Calculated properties

When substitutional Si on the Ge site in Pd3PtGe2 (C2/c, no. 15) (sublattice concentration 1/8) is calculated with r²SCAN, the ΔE_sub is -0.53 eV.
We ran r2SCAN+rVV10 on Ga substituting for B (next to 3 P and 1 Sb) in B3P2Sb (Imm2) (1 in 27) and found that its ΔE_sub is 1.08 eV.
We ran DFT-LDA on substitutional In on the Sn site in KSnH (P-1, no. 2) (sublattice concentration 1/12) (remark: doubtful: it includes the strain energy of another functional's geometry) and found that its ΔE_sub is 0.64 eV.
When substitutional Cd on the Nb site in A15 triniobium aluminide (sublattice concentration 1/24) is calculated with r²SCAN, the ΔE_sub is 0.31 eV.
We ran GGA-PBEsol on substitutional Cl on the Se site (next to 1 Nb and 2 Ti) in a sheet of Nb2TiSe6 (sublattice concentration 1/18) (remark: doubtful) and found that its ΔE_sub is -1.13 eV.
When substitutional W on the vanadium site in Zr2TiVC4 (R3m, no. 160) (sublattice concentration 1/4) is calculated with r2SCAN+rVV10, the ΔE_sub is 0.49 eV.
We ran r²SCAN on substitutional As on the Li site (site 1 of 3) in Li7TaO6 (R3, no. 146) (sublattice concentration 1/14) and found that its ΔE_sub is 6.19 eV.
We ran r2SCAN+SOC on substitutional La on the Y site (next to 2 Pt, 1 S and 3 Se) in Y4PtSe2S (P2/m, no. 10) (sublattice concentration 1/16) (remark: doubtful: it includes the strain energy of another functional's geometry) and found that its ΔE_sub is -0.07 eV.
We ran BEEF-vdW on Zn substituting for Ga in ZrNbGa (I4/mmm) (1 in 10) (remark: doubtful: it includes the strain energy of another functional's geometry) and found that its ΔE_sub is 1.07 eV.
When substitutional S on the As site (next to 3 Al and 1 In) in In2Al4As3Sb3 (P1, no. 1) (sublattice concentration 1/6) is calculated with GGA-PBEsol, the ΔE_sub is 0.10 eV.
When substitutional Fe on the Co site in UCoO4 (Imma, no. 74) (sublattice concentration 1/4) is calculated with r²SCAN, the ΔE_sub is -0.45 eV.
We ran HSE on substitutional Ir on the Sr site in tausonite (STO) (sublattice concentration 1/8) (remark: doubtful: the cell's symmetry or starting geometry may have kept it from a lower structure) and found that its ΔE_sub is 10.85 eV.
We ran HSE on substitutional B on the C site (next to 4 Si) in Ge3Si11C2 (P1, no. 1) (sublattice concentration 1/4) and found that its ΔE_sub is -0.90 eV.
When substitutional Ag on the Pd site (site 1 of 2) in TiAl3-type Pd3In (I4/mmm, no. 139) (sublattice concentration 1/24) is calculated with r2SCAN+rVV10, the ΔE_sub is 0.20 eV.
We ran DFT-LDA on substitutional As on the Te site (site 3 of 7) in Cd3Zn4Te7 (P1, no. 1) (sublattice concentration 1/14) (remark: doubtful: it includes the strain energy of another functional's geometry) and found that its ΔE_sub is 1.20 eV.
We ran r2SCAN+SOC on substitutional Zn on the Cd site in Cu2CdSnTe4 (I-42m, no. 121) (sublattice concentration 1/4) and found that its ΔE_sub is 0.05 eV.
When substitutional Al on the Co site in a sheet of CoPtSe4 (sublattice concentration 1/6) is calculated with BLYP (remark: doubtful: it includes the strain energy of another functional's geometry), the ΔE_sub is -1.93 eV.
When substitutional Mg on the Mn site (6-fold site) in Cr3Mn3Te8 (R-3m, no. 166) (sublattice concentration 1/6) is calculated with optPBE-vdW (remark: doubtful: it includes the strain energy of another functional's geometry), the ΔE_sub is -1.41 eV.
When Bi substituting for Sb in Hf4SbAs2P (P-6m2) (1 in 4) is calculated with optB88-vdW (remark: doubtful: it includes the strain energy of another functional's geometry), the ΔE_sub is 0.85 eV.
When substitutional As on the P site (site 1 of 2) in BaGe7P12 (R-3, no. 148) (sublattice concentration 1/24) is calculated with r²SCAN, the ΔE_sub is 0.07 eV.
We ran SOGGA on substitutional Sn on the Al site (8-fold site) in LaPt4Al3 (R-3m, no. 166) (sublattice concentration 1/21) and found that its ΔE_sub is 2.04 eV.
We ran r²SCAN on substitutional Ag on the Pt site (10-fold site) in YScPt2 (P21/m, no. 11) (sublattice concentration 1/16) and found that its ΔE_sub is 2.06 eV.
When substitutional Bi on the Sn site (3-fold site) in Y3Co2Sn3 (P-1, no. 2) (sublattice concentration 1/12) is calculated with MACE-MPA-0 (machine-learned potential), the ΔE_sub is 0.44 eV.
We ran GGA-PBEsol on substitutional Na on the Zr site (14-fold site) in Zr3Pt5 (P4/mmm, no. 123) (sublattice concentration 1/12) (remark: doubtful) and found that its ΔE_sub is 3.05 eV.
We ran PET-OMat-S (machine-learned potential) on Mg substituting for Sc in CaScPt2Ga2 (P-3m1) (1 in 6) and found that its ΔE_sub is 0.96 eV.
When O substituting for C in Nb3Al2C (P4132) (1 in 4) is calculated with MACE-MPA-0 (machine-learned potential), the ΔE_sub is -1.63 eV.
When substitutional Rh on the Ir site in LaIr2B2N (I4/mmm, no. 139) (sublattice concentration 1/10) is calculated with HSE, the ΔE_sub is -0.17 eV.
We ran GGA-PBEsol on substitutional As on the Se site in KCuSe (P63/mmc, no. 194) (sublattice concentration 1/8) and found that its ΔE_sub is 1.26 eV.
When substitutional Nb on the Ti site in NiAs-type titanium monoselenide (sublattice concentration 1/18) is calculated with TM (remark: doubtful: it includes the strain energy of another functional's geometry), the ΔE_sub is 0.89 eV.
We ran r²SCAN on substitutional Al on the Zn site in Cs4CdZnPb2 (C2/m, no. 12) (sublattice concentration 1/4) and found that its ΔE_sub is 0.56 eV.
We ran MACE-MPA-0 (machine-learned potential) on substitutional Ir on the Rh site (next to 8 Rh and 4 V) in VRh6Ga (P4/mmm, no. 123) (sublattice concentration 1/24) and found that its ΔE_sub is -0.04 eV.
When Pt substituting for Ir in V2MoIr (Fm-3m) (1 in 8) is calculated with optB88-vdW (remark: doubtful: it includes the strain energy of another functional's geometry), the ΔE_sub is 0.39 eV.